Computed values

DFT (r2SCAN) run on Au6SnSb2 (space group Fdd2) finished: density of states at the Fermi level = 0.32 per eV per atom
DFT (r2SCAN) run on Zr3NiSi3 (space group C2/m) finished: reflectance at 450 nm = 45 %, reflectance at 550 nm = 47 %, reflectance at 633 nm = 51 %, reflectance at 650 nm = 51 %
r2SCAN+rVV10 run on Cs2Ag2SrBr6 (space group C2/m) finished: Vzz(Sr) = 3.14 ×10²¹ V/m², asymmetry parameter of the electric field gradient at Sr = 0.74, magnitude of the Sr quadrupole coupling constant = 23.2 MHz, max. NQR freq. (Sr) = 3.69 MHz
r2SCAN+rVV10 run on C10H10Cl2N6O (space group P-1) finished: shortest H–N distance = 1.02 Å, shortest C–H distance = 1.08 Å, shortest C–O distance = 1.24 Å, distance between nearest nitrogen atoms = 1.30 Å, shortest C–N distance = 1.34 Å, distance between nearest carbon atoms = 1.38 Å